Q: What does HSE03 give for SeS7 (P1)?
A: The effective mass of electrons is 0.70 m₀.

Task: estimate the r2SCAN result for Ir4P3N5 (P1) (remark: doubtful).
Answer: effective mass of electrons 1.55 m₀

Q: What does LDA give for tetragonal rubidium lithium telluride (RbLiTe) (P4/nmm)?
A: The effective mass of electrons is 0.22 m₀.

Q: What does PBEsol give for InGa3Se4Te4 (P1)?
A: The effective mass of electrons is 0.15 m₀.

Task: estimate the PBEsol result for CsLi2Sb (Pmmn).
Answer: effective mass of electrons 0.24 m₀

Task: estimate the r2SCAN result for tetragonal potassium thallium iron oxide (K2TlFeO4) (I-4) (remark: not the ground state).
Answer: effective mass of electrons 0.33 m₀

Q: What does BLYP give for triclinic Li6 P2 Se5 Te3 (P1)?
A: The effective mass of electrons is 0.80 m₀.

Q: What does rev-vdW-DF2 give for monoclinic indium sulfide (In2S5) (C2/m)?
A: The effective mass of electrons is 0.29 m₀.

Q: What does rSCAN give for tetragonal Br4 Cs2 I2 Sn1 (I4/mmm)?
A: The effective mass of electrons is 0.41 m₀.

Q: What does PBEsol give for tetragonal Cs2 F5 O1 Sb1 (I4mm)?
A: The effective mass of electrons is 0.81 m₀.

Task: estimate the WC result for tetragonal As4 Be1 Ge2 Zn1 (I-4).
Answer: effective mass of electrons 0.20 m₀

Q: What does PBEsol give for Cs2Mg2Zn6AsP5 (Fmm2)?
A: The effective mass of electrons is 0.23 m₀.

Q: What does r2SCAN give for YInSe2 (R3m)?
A: The effective mass of electrons is 0.49 m₀.

Q: What does HSEsol give for monoclinic sodium silver gold carbide (Na3Ag2AuC6) (C2/m)?
A: The effective mass of electrons is 0.33 m₀.

Q: What does r2SCAN+D3(BJ) give for hexagonal Br2 I1 Na1 (P63/mmc)?
A: The effective mass of electrons is 0.41 m₀.

Task: estimate the r2SCAN result for rhombohedral cesium potassium cadmium arsenide (Cs2K2CdAs2) (R-3m).
Answer: effective mass of electrons 0.29 m₀

Q: What does r2SCAN give for monoclinic Cl5 F3 H4 Na4 (Cm)?
A: The effective mass of electrons is 0.49 m₀.

Q: What does GLLB-SC give for rhombohedral Ge1 N6 Si1 Sr6 (R3)?
A: The effective mass of electrons is 1.07 m₀.

Q: What does r2SCAN+D3(BJ) give for trigonal potassium lithium rhodium fluoride (KLiRhF6) (P312) (remark: doubtful)?
A: The effective mass of electrons is 7.09 m₀.

Task: estimate the r2SCAN+rVV10 result for monoclinic mercury lead bromide (HgPb2Br4) (C2/m).
Answer: effective mass of electrons 0.22 m₀

Task: estimate the PBEsol result for orthorhombic Cu1 Hf1 Li1 S4 Zn1 (P222).
Answer: effective mass of electrons 0.50 m₀

Q: What does PBEsol give for triclinic Cd4 O2 Rb4 S3 Se1 (P1)?
A: The effective mass of electrons is 0.23 m₀.

Task: estimate the rVV10 result for Hf2S3Se (Pm).
Answer: effective mass of electrons 0.56 m₀

Q: What does rev-vdW-DF2 give for monoclinic indium aluminum gallium oxide (In2AlGaO6) (Cm)?
A: The effective mass of electrons is 0.25 m₀.

Q: What does r2SCAN+D3(BJ)+SOC give for a 2D slab of monoclinic Ga4 In2 Se1 Te5 (Cm) (2 layers)?
A: The effective mass of electrons is 0.27 m₀.

Task: estimate the PBEsol result for GeSnO4 (P21/c).
Answer: effective mass of electrons 0.19 m₀

Q: What does r2SCAN give for fergusonite LuNbO4 (C2/c)?
A: The effective mass of electrons is 1.78 m₀.

Q: What does PBEsol give for Sr6Te4SSe (C2/m) (remark: doubtful)?
A: The effective mass of electrons is 0.37 m₀.

Q: What does AM05 give for rhombohedral cesium indium bismuth iodide (Cs2InBiI6) (R3)?
A: The effective mass of electrons is 0.12 m₀.

Q: What does HISS give for monoclinic Ga2 Se1 Te2 (Cc)?
A: The effective mass of electrons is 0.31 m₀.

Task: estimate the OFR2 result for monoclinic Mo2 Se3 Te1 (C2/m) (remark: doubtful).
Answer: effective mass of electrons 0.59 m₀

Q: What does PBEsol give for tetragonal yttrium nickel oxide (Y2Ni2O5) (P42/m)?
A: The effective mass of electrons is 1.81 m₀.